Calculated properties

According to r2SCAN meta-GGA, PbNi₂Er₂ (No. 65) has an orbital-resolved DOS at E_F for Er 5d (eV⁻¹ per Er atom) of 0.50, an orbital-resolved DOS at E_F for Ni 3d (eV⁻¹ per Ni atom) of 0.45, an orbital-resolved DOS at E_F for Pb 6s (eV⁻¹ per Pb atom) of 0.039 and an orbital-resolved DOS at E_F for Pb 6p (eV⁻¹ per Pb atom) of 0.50.

According to r2SCAN meta-GGA, Pd₄Hf₃Mg (No. 123) has an orbital-resolved DOS at E_F for Hf 5d (eV⁻¹ per Hf atom) of 1.15 and an orbital-resolved DOS at E_F for Pd 4d (eV⁻¹ per Pd atom) of 0.27.

At the r2SCAN meta-GGA level, In₂Pd (No. 70) shows an orbital-resolved DOS at E_F for Pd 4d (eV⁻¹ per Pd atom) of 0.17, an orbital-resolved DOS at E_F for In 5s (eV⁻¹ per In atom) of 0.082 and an orbital-resolved DOS at E_F for In 5p (eV⁻¹ per In atom) of 0.28.

At the r2SCAN meta-GGA level, Pd₆Y₂B (No. 166) shows an orbital-resolved DOS at E_F for Y 4d (eV⁻¹ per Y atom) of 0.18, an orbital-resolved DOS at E_F for Pd 4d (eV⁻¹ per Pd atom) of 0.15 and an orbital-resolved DOS at E_F for B 2p (eV⁻¹ per B atom) of 0.47.

According to r2SCAN meta-GGA, Au₂Pt₅Zr (No. 69) has an orbital-resolved DOS at E_F for Zr 4d (eV⁻¹ per Zr atom) of 0.24, an orbital-resolved DOS at E_F for Pt 5d (eV⁻¹ per Pt atom) of 0.45 and an orbital-resolved DOS at E_F for Au 5d (eV⁻¹ per Au atom) of 0.11.

According to r2SCAN meta-GGA, Zr4GaC2As (P-6m2) has an orbital-resolved DOS at E_F for Zr 4d (eV⁻¹ per Zr atom) of 0.63, an orbital-resolved DOS at E_F for Ga 4s (eV⁻¹ per Ga atom) of 0.020, an orbital-resolved DOS at E_F for Ga 4p (eV⁻¹ per Ga atom) of 0.22, an orbital-resolved DOS at E_F for C 2p (eV⁻¹ per C atom) of 0.074, an orbital-resolved DOS at E_F for As 4s (eV⁻¹ per As atom) of 0.008 and an orbital-resolved DOS at E_F for As 4p (eV⁻¹ per As atom) of 0.35.

At the r2SCAN meta-GGA level, Sn₂InMg₃ (No. 65) shows an orbital-resolved DOS at E_F for In 5s (eV⁻¹ per In atom) of 0.12, an orbital-resolved DOS at E_F for In 5p (eV⁻¹ per In atom) of 0.42, an orbital-resolved DOS at E_F for Sn 5s (eV⁻¹ per Sn atom) of 0.077 and an orbital-resolved DOS at E_F for Sn 5p (eV⁻¹ per Sn atom) of 0.48.

According to r2SCAN meta-GGA, Pd₁₅Hf₄Mg (No. 123) has an orbital-resolved DOS at E_F for Hf 5d (eV⁻¹ per Hf atom) of 0.25 and an orbital-resolved DOS at E_F for Pd 4d (eV⁻¹ per Pd atom) of 0.10.